DFT results

WC predicts that the (010) face of orthorhombic CoPt₃Ni₂ [Cmmm] (11.4 Å film) has a net magnetization of 0.7 μB per atom.
DFT (PBEsol) gives the (112̄0) face of rhombohedral KAgF₆ [R3̄m] (7.7 Å film) a surface energy per unit area of 0.1 J m⁻².
DFT (r2SCAN) predicts that monoclinic Cd₄Hg₆Se₄TeS₅ [Pm] has an enthalpy of formation of -0.4 eV per atom.
hybrid DFT (HSE06) gives Zn substituting for Ga in AgCd2GaTe4 [I-42m] (1 in 4) a calculated maximum gap around the Fermi energy of 1.362 eV and a calculated ε(lowest unoccupied) − ε(highest occupied) of 0.000 eV.
DFT (r2SCAN) predicts that substitutional Al on the Mg site (next to 4 Ir and 10 Mg) in trigonal Mg₆Ir₂Ag [P3̄m1] (1 in 24) has a DOS within ~0.4 eV of EF of 0.381 states/eV per atom.
HSE06+D3(BJ) predicts that substitutional Ce on the Hf site in monoclinic HfS₃ [P2₁/m] (1 in 12) (remark: doubtful: it includes the strain energy of another functional's geometry) has a substitution energy E_sub of -0.3 eV.
DFT (r2SCAN) gives substitutional Au on the Cu site in tetragonal Cu₆GaO₈ [I4/mmm] (1 in 12) a lattice parameter along the a axis of 6.443 Å, a unit-cell edge length c of 8.974 Å, an average bond length at the dopant site (4 nearest neighbors) of 2.000 Å and a change in cell volume per atom of 2.372 %.
hybrid DFT (HSE06) predicts that the (101̄0) face of hexagonal Sc₂RuAl₃ [P6₃/mmc] (9.1 Å film) has an electron work function of 3.6 eV.
hybrid DFT (HSE06) gives triclinic La₆Ge₃I₅ [P1̄] a DOS within ~0.4 eV of EF of 0.208 states/eV per atom.
hybrid DFT (HSE06) predicts that the (010) face of orthorhombic FeCo₅Al₆ [Cmmm] (18.0 Å film) (remark: doubtful: it includes the strain energy of another functional's geometry) has a surface energy per unit area of 2.7 J m⁻².
DFT (PBEsol) gives the (100) face of tetragonal Pt₈Ge [I4/mmm] (16.5 Å film) a DOS within ~0.2 eV of EF of 1.048 states/eV per atom.
DFT (LDA) gives the (101) face of tetragonal Y₂RhAl₄Ge₂ [I4/mmm] (8.1 Å film) (remark: doubtful: it includes the strain energy of another functional's geometry) a surface energy per unit area of 1.6 J m⁻².
SevenNet-0 (machine-learned potential) predicts that PdNiSi2 [P21/m] has a θD from elastic constants of 325.3 K.
DFT (r2SCAN) gives substitutional As on the Ge site in rhombohedral Mg₂YCu₂Ge₂ [R3̄m] (1 in 14) (remark: doubtful) a substitution energy E_sub of -0.1 eV.
SevenNet-l3i5 (machine-learned potential) gives the (100) face of monoclinic RuNi₄Al₅ [C2/m] (11.8 Å film) a surface energy per unit area of 1.8 J m⁻².
r²SCAN+SOC predicts that the (100) surface of MgCd2S2Se [Imm2] (10.4 Å film) has a surface energy per unit area of 0.5 J m⁻².
rev-vdW-DF2 predicts that triclinic Ge₄Te₃SSe₄ [P1] has an average bond length from Te to its 2 closest atoms of 2.620 Å.
BEEF-vdW gives the (112̄0) face of hexagonal Ti₂NSb [P6₃/mmc] (8.0 Å film) an electron work function of 4.1 eV.
PET-OMat-S (machine-learned potential) predicts that a neutral Zn vacancy in tetragonal VCo₅Zn₂ [I4/mmm] (32-atom cell, from the pure elements) has a formation energy E_f of 1.6 eV.
vdW-DF predicts that substitutional Ag on the Ni site (next to 4 Mn, 4 Ni and 4 Pt) in tetragonal Mn₃Co₂Pt₃Ni₄ [P4mm] (25% Ag) has a DOS within ~0.4 eV of EF of 1.027 states/eV per atom, an electron spin polarization in an energy window around EF of -19.23 %, a net spin magnetization integrated over the cell of 16.19 μ_B and a maximum atom-resolved spin moment of 3.754 μ_B.
BEEF-vdW predicts that substitutional As on the Te site (site 2 of 5) in triclinic Pb₂Sn₈Se₅Te₅ [P1] (1 in 10) has a calculated maximum gap around the Fermi energy of 0.205 eV and a calculated ε(lowest unoccupied) − ε(highest occupied) of 0.000 eV.
MACE-MPA-0 (machine-learned potential) gives monoclinic Y₂Rh₂Zn [C2/c] an enthalpy of formation of -0.8 eV per atom.
WC gives hexagonal WNi₂ [P6/mmm] (remark: doubtful: it includes the strain energy of another functional's geometry) an enthalpy of formation of -0.1 eV per atom.
TM gives tetragonal Sc₂IrO₆ [P4₂/mnm] a DOS within ~0.4 eV of EF of 0.601 states/eV per atom.